Simulation summary

Compound	Symmetry	Functional	Remark	Electron effective mass [m₀]
N$_{2}$SSeTeY$_{4}$	Cm	r2SCAN	-	0.67
B3AlNAs2P	Amm2	GFN1-xTB (tight binding)	-	0.32
Pb$_{5}$S$_{2}$SeTe$_{2}$	Imm2	revTPSS	doubtful	0.15
O$_{6}$SSe$_{2}$Yb$_{6}$	P$\bar{3}$1m	EV93	-	0.59
MgP$_{2}$Zn$_{2}$	P$\bar{3}$m1	r2SCAN	-	0.23
Be$_{3}$SSe$_{2}$	C2/m	LDA	doubtful	0.50
HfS$_{3}$Se$_{3}$Zr$_{2}$	Cm	rev-vdW-DF2	doubtful	0.52
InSSe$_{2}$Y	Cm	r²SCAN+D3(BJ)	-	0.20